Formula & Space group & Case & Functional & Remark & Result \\
\hline
barium manganese oxide (Ba$_{2}$MnO$_{3}$) & No. 15 & (001)-oriented surface, 6.3 Å thick film & PET-OMat-S (machine-learned potential) & not the ground state & surface energy per unit area 0.62 J m-2 \\
In2GaAlO6 & R-3 & (11-20) surface, 7.9 Å film & DFT-PBEsol & - & ⟨d$_{NN}$⟩ 1.927 angstrom; slab thickness d between the centres of the outermost atoms 7.165 angstrom; separation of the closest pair of atoms 1.803 angstrom \\
W$_{4}$SSe$_{7}$ & No. 156 & Br-for-Se substitution (site 2 of 7), 1 out of 21 & PBE+D3(BJ) & - & unit-cell edge length a 3.257 angstrom; lattice parameter c 25.45 angstrom; average distance from the dopant site to its 3 nearest neighbors 2.626 angstrom; atomic volume change ΔΩ/Ω$_{0}$ -0.285 % \\
Ga$_{2}$CS & No. 160 & Zn-for-Ga substitution (3-fold site), 1 out of 14 & DFT-PBE & - & calculated widest gap in the density of states around E$_{F}$ 0.877 eV; calculated energy of the lowest unoccupied state relative to the highest occupied state 0.000 eV \\
SnTi$_{2}$N$_{3}$Br(110) surface & No. 123 & 8.6 Å thick film & DFT-PBEsol & - & calculated electronic band gap 0.00 eV \\
InBi$_{2}$SbTe$_{6}$ & - & P-for-Te substitution (site 2 of 6) in a sheet, 1 out of 12 & DFT-PBEsol & doubtful & cell spin magnetic moment 0.211 μ_B; maximum local spin moment 0.014 μ_B \\
CdSnO3 & R32 & neutral O vacancy (4-fold site), 30-atom cell, from the pure elements & rVV10 & doubtful: it includes the strain energy of another functional's geometry & formation energy E$_{f}$ 3.32 eV \\
BAs & - & neutral As monovacancy in a sheet, supercell size: 32 atoms & DFT-r2SCAN & - & ionization potential 5.27 eV \\
BaSrZrTiO6 & F-43m & - & DFT-PBE & - & average volume per atom 13.8 Å³ per atom \\
PdNiBi2 & P-3m1 & - & DFT-PBE & - & average volume per atom 21.5 Å³ per atom \\
zirconium titanium nitride (ZrTiN) & No. 65 & (010)-oriented surface, 11.5 Å thick film & DFT-PBE & - & ⟨d$_{NN}$⟩ 2.146 angstrom; slab thickness d between the centres of the outermost atoms 10.56 angstrom; separation of the closest pair of atoms 2.096 angstrom \\
CuPt-ordered Ga2AsSb & R3m & - & RPBE & doubtful & density of states N(E) averaged over approximately E$_{F}$ ± 0.2 eV 0.026 states/eV per atom \\
KCl & - & (110) film, about 8 Å thick, with Rb for the outermost K & DFT-r2SCAN & - & calculated electronic band gap 4.97 eV \\
CuLaOS(100) surface & No. 129 & 7.9 Å thick film & DFT (LDA) & doubtful: it includes the strain energy of another functional's geometry & surface energy per unit area 0.94 J m-2 \\
Cd$_{3}$S$_{2}$Se & No. 156 & neutral Cd interstitial, vs. pure elements, 36 atoms/cell & DFT-PBE & - & formation energy E$_{f}$ 1.83 eV \\
cubic Laves phase Cr$_{2}$Nb & - & Mo-for-Cr substitution, 1 out of 16 & SevenNet-0 (machine-learned potential) & - & substitutional energy 0.06 eV \\